Computed values

When the gas-phase dissociation SiCpMe⁻ (rearranged) → SiMe + Cp⁻ is calculated with ωB97M-V//ωB97X-D3(BJ) (remark: not checked against measurements), the dissociation energy D_0 is 1.47 eV.
We ran LAK on r2SCAN geometries on an In atom (bonded to 5 O and 1 H; to 6 O without the defect; 2.03 Å from the defect) at an O vacancy holding one H (charge -1; as H on metal; the missing O was bonded to 1 In and 2 Ga; nearest metals Ga at 1.8 Å, In at 2.1 Å, Ga at 2.7 Å, In at 3.2 Å and Zn at 3.3 Å) in amorphous 2:1:1 indium-gallium-zinc oxide (remark: such values missed their lab check, which had only other elements; a learned potential made the glass; it may ionize in a larger cell; metals trap two of the electrons, and in HSE06 such forms are almost never as stable as charge +1; includes a lasting rearrangement of the glass) and found that its ¹¹⁵In quadrupole coupling C_Q (eQV_zz/h) is -280 MHz.
We ran PBE0-D3(BJ)//ωB97X-D3(BJ) on the gas-phase dissociation GaMe(PH3) → GaMe + PH3 (remark: not checked against measurements) and found that its bond dissociation energy at 0 K is 0.16 eV.
We ran DFT (LDA) on tetragonal (P42/nmc) Hf0.5Zr0.5O2 with In on 12.5% of the cation sites and compensating vacancies on 3.12% of the O sites (stress-free, one quasi-random Hf14Zr14In4O62 cell) (remark: the same calculation in r2SCAN+rVV10 missed its lab check; the cell is held, and may deform if free; linear only in small fields; functionals disagree widely) and found that its εr^S (static, mean) is 42.3, its lowest eigenvalue of the clamped static dielectric tensor is 21.1, its intermediate principal clamped static permittivity ε^S is 49.6 and its largest principal low-frequency dielectric constant, clamped (fixed strain) is 56.4.
When gaseous TiF4(C2H4) (name: (ethylene)tetrafluorotitanium) is calculated with PBE0-D3(BJ)//ωB97X-D3(BJ) (remark: not checked against measurements), the VIE is 11.12 eV, the AIE (cation is a loosely bound fragment complex) is 9.99 eV, the vertical first electron affinity is 0.60 eV, the adiabatic electron affinity (optimised anion fragmented but still loosely held together) is 1.60 eV and the anion vertical detachment energy (anion consists of loosely bound fragments) is 2.74 eV.
When the first transition state in the aqueous cleavage of the Ge-O bond of Ge(OH)2F-OSiH3 (a cluster model of SiGe's oxide) by HCl (3 further explicit waters, etchant at 1 mol/L, its parts already together, associative path; at this point: Ge-Cl forms) is calculated with B3LYP-D4/C-PCM, the Ge–O_LG distance (LG: leaving group) is 1.741 angstrom, the imaginary-mode frequency νi (magnitude) is 61 1/cm, the r(Ge–Cl, forming) is 3.275 angstrom and the angle between the incoming and leaving groups at the reaction center is 83 deg.
We ran LC-ωPBE-D3(BJ)/SMD//B3LYP-D4 on the aqueous cleavage of the Si-O bond of Si(CH3)3-OSi(OH)3 (a cluster model of a silylated oxide or low-k film) by water (helped by HF) (adduct-free direct pathway, 1 M etchant, 3 added explicit waters) (remark: this method missed its lab check; the change with temperature is unreliable) and found that its log10 of the Eyring rate constant per bond (s⁻¹) at 80 °C and 1 M etchant is -4.8.
When interstitial F next to interstitial H in α-quartz SiO2 [P3221] (net spin 1 μB at charge +1 and 0 μB at charge 0, in a metastable form at charge 0) is calculated with HISS (remark: this method missed its lab check), the (+1/0) level relative to the valence band maximum is 1.09 eV and the (+1/0) level's depth below the conduction band minimum is 7.89 eV.